Calculated properties

Formula  Symmetry  System  Method  Remark  Result  observed
AgCdHf₂  No. 99  -  PET-OMAD-S (machine-learned potential)  -  elastic constant C44 65.32 GPa; Poisson's ratio (Hill average) 0.307; longitudinal speed of sound in a polycrystal 3.583 km/s; transverse speed of sound in a polycrystal 1.892 km/s; elastic Debye temperature 232.6 K  -
Ba₂LuNbO₆  No. 225  -  PET-OMat-S (machine-learned potential)  -  bulk modulus 139 GPa  -
Al₈BaZr  No. 12  +3.6% uniaxial strain along [010]  DFT-r2SCAN  -  lattice constant a 11.72 Å; lattice constant b 4.747 Å; lattice constant c 8.052 Å; density 3.513 g/cm³; mean distance to the nearest neighbour 2.706 Å; shortest distance from Al to its first shell of neighbours 2.585 Å  -
Bi₃SbTe₆  -  free-standing 2D crystal, +2.4% uniaxial strain along a shortest lattice vector, other dimensions held  HSE06@PBE  -  ionization potential 5.60 eV  -
HfNbSi₄W₂  No. 25  -  DFT-PBEsol  -  formation energy -0.28 eV/atom  -
Ga₂O₇Zn₄  No. 194  -  MACE-MPA-0 (machine-learned potential)  -  volume 11.7 Å³/atom  -
La2ScTi  Pmm2  -  SCAN  -  density of states within about 0.2 eV of the Fermi level 1.367 states/eV per atom; mean Fermi velocity 1.794 10⁵ m/s  -
Ag  No. 225  -  revPBE  -  density of states within about 0.2 eV of the Fermi level 0.281 states/eV per atom; mean Fermi velocity 13.79 10⁵ m/s  -
BiSbTe₃  No. 26  -  DFT-PBE  -  hole mass (harmonic mean over directions) 0.222 m_e  BiSbTe3 (R-3m): hole mass 0.14 m_e (single crystal, cyclotron mass, p-type metallic sample, Shubnikov-de Haas oscillations)
BiSb₃Se₂Te₄  -  free-standing 2D crystal, +0.5% biaxial strain in its plane  HSE06@PBE  -  electron affinity 4.36 eV  -
AlIn₂O₆Y  No. 146  on the lattice of ScIn2AlO6  SevenNet-l3i5 (machine-learned potential)  -  lowest optical phonon at the zone centre (negative if imaginary) 141.0 cm⁻¹  -
ordered Hf₀.₅Ti₀.₅Ge  No. 51  -3.6% uniaxial strain along [001]  PET-MAD-S 1.6 (machine-learned potential)  -  volume 16.8 Å³/atom  -
MgZnO2  P3m1  +2% biaxial strain in the (0001) plane  PBE0@PBE  -  calculated band gap 4.16 eV  Mg0.5Zn0.5O (alloy): band gap 4.5 eV (film)
AsRu₂S  No. 25  -  revPBE  -  density of states within about 0.2 eV of the Fermi level 0.509 states/eV per atom; mean Fermi velocity 3.594 10⁵ m/s  -
ordered Sn₀.₂₅Ge₀.₂₅Si₀.₅O₂  No. 1  -  DFT-r2SCAN  -  longest distance from Ge to its first shell of neighbours 1.754 Å  -
CGeO₄  No. 4  -  PBE+D3  -  hole mass (harmonic mean over directions) 3.987 m_e  -
Ge₃Ir₅NiSi₃  No. 44  -  SevenNet-l3i5 (machine-learned potential)  without LO-TO splitting  highest zone-center phonon 394 cm-1  -
Al₂GaSiSr  No. 164  +1% uniaxial strain along [1-100]  DFT-r2SCAN  -  mean transverse strain -0.325 %  -
PrHg2  P6/mmm  -  SCAN  not the ground state; doubtful: it relaxed to a cell whose proportions differ from the given one's by over 8%  magnetic moment 0.84 μB/atom  -
Ti3Co3GeSi2  P-6  +2.4% uniaxial strain along [1-100]  revTPSS  -  density of states within about 0.2 eV of the Fermi level 0.802 states/eV per atom  -
V2CN  R-3m  -  DFT-r2SCAN  -  density of states within about 0.2 eV of the Fermi level 0.514 states/eV per atom; mean Fermi velocity 3.953 10⁵ m/s  -
Ge₃SiSn₂  No. 156  +0.75% biaxial strain in the (0001) plane  PET-OMAD-S (machine-learned potential)  -  energy relative to the unstrained cell 1.087 meV/atom; mean in-plane stress, positive in tension 0.878 GPa  -
ordered In₀.₅Sc₀.₂₅Al₀.₂₅N  No. 160  -0.5% biaxial strain in the (0001) plane  SevenNet-0 (machine-learned potential)  -  volume 11.5 Å³/atom  -
ordered AlP₀.₈₇₅As₀.₁₂₅  No. 146  -  r²SCAN+D3(BJ)  doubtful: it includes the strain energy of another functional's geometry  formation energy -0.53 eV/atom  -
gray antimony (Sb)  -  +1% uniaxial strain along [11-20]  PET-MAD-S 1.6 (machine-learned potential)  -  lowest optical phonon at the zone centre (negative if imaginary) 117.5 cm⁻¹  -
CdS₂Sn  No. 99  -  rev-vdW-DF2  -  formation energy -0.37 eV/atom  -
lithium formate monohydrate (LiCH₃O₃)  -  -1.5% biaxial strain in the (001) plane, other dimensions held  PBE+D3(BJ)  without LO-TO splitting  highest zone-center phonon 3371 cm-1  -
Ba₂O₆TaTi  No. 123  -  DFT-PBE  -  elastic constant C33 280.5 GPa; elastic constant C44 98.14 GPa  -
AuInPdSb  No. 216  -  RPBE  -  calculated band gap 0.00 eV  -
Ge₂W  No. 139  -  DFT-PBE  -  density of states within about 0.2 eV of the Fermi level 0.269 states/eV per atom; mean Fermi velocity 4.648 10⁵ m/s  -
Te₅Tl₂  No. 87  -  DFT-PBE  -  formation energy -0.13 eV/atom  -
HgS₂  No. 205  -  DFT-PBE  -  density 6.276 g/cm³; mean distance to the nearest neighbour 2.306 Å; lattice constant a 6.543 Å; mean distance from the Hg site to its 6 nearest neighbours 2.807 Å  -